[r²SCAN+rVV10 with HSE06 band edges] InAsSe3 (Cmc2_1), Se_As (remark: further charges may be stable): transition level above valence band (+1/-1) = 0.63 eV, transition level below conduction band (+1/-1) = 0.60 eV